Simulation summary

Within HSE06 hybrid DFT, a complex of yttrium substituting for hafnium and an interstitial hydrogen atom (Y_{Hf}–H_{i}) in ordered Hf0.5Zr0.5O2 (space group Pc) (polar orthorhombic phase, Hf and Zr in alternate (001) planes, charge +1, spin 1/2, about C1 symmetry, nucleus: O with 2 Zr at 2.06 to 2.36 Å, 1 Hf at 2.16 Å and 1 O at 2.34 Å, 2.34 Å from the atom with the most spin) is found to have a p contribution to the site's PAW-sphere spin magnetisation of 0.289 electrons. Within HSE06 hybrid DFT, a complex of calcium substituting for hafnium and fluorine substituting for oxygen (Ca_{Hf}–F_{O}) in baddeleyite-type hafnium oxide (charge 0, spin 1/2, on the O site with 3 Hf at a mean 2.08 Å, about C1 symmetry, nucleus: O with 1 O at 2.13 Å and 4 Hf at 2.21 to 2.34 Å, 2.13 Å from the atom with the most spin) (remark: this charge is never the stable one) is found to have a p contribution to the site's PAW-sphere spin magnetisation of 0.304 electrons. Within HSE06 hybrid DFT, C on Al's site next to Cl on O's site in alpha-Al2O3 (space group R-3c) (charge +1, spin 1/2, about C1 symmetry, nucleus: O with 1 C at 1.35 Å and 2 Al at 1.87 to 2.17 Å, 1.35 Å from the atom with the most spin) is found to have a p contribution to the site's PAW-sphere spin magnetisation of 0.030 electrons. Within HSE06 hybrid DFT, a complex of beryllium substituting for gallium and an interstitial fluorine atom (Be_{Ga}–F_{i}) in wurtzite gallium nitride (space group P6_3mc) (charge -1, spin 1/2, about Cs symmetry, nucleus: N with 4 Ga at 1.92 to 1.97 Å, 2.64 Å from the atom with the most spin) is found to have a p contribution to the site's PAW-sphere spin magnetisation of 0.053 electrons. Within HSE06 hybrid DFT, Al on Ga's site next to Li on Ga's site in β-Ga2O3 (space group C2/m) (charge 0, spin 1, on the Ga site with 4 O at a mean 1.84 Å and the Ga site with 6 O at a mean 2.00 Å, about C1 symmetry, nucleus: O with 2 Ga at 1.89 to 2.01 Å and 1 Li at 1.96 Å, with the most spin) is found to have a p contribution to the site's PAW-sphere spin magnetisation of 0.668 electrons.